Calculated properties

crystal; space group; theory; remark; bulk modulus B_0 [GPa]
Ir1 O4 Ti1; I41md, no. 109; SevenNet-0 (machine-learned potential); -; 219
Ag1 Ba1 F6; C2/m, no. 12; PBEsol; -; 47
Bi1 N1 Sr2 Zn1; P21/m, no. 11; PBEsol; -; 46
rubidium hexaiodopalladate(IV) (Rb2PdI6); I4/m, no. 87; PBEsol; doubtful: it relaxed to a cell whose proportions differ from the given one's by over 8%; 14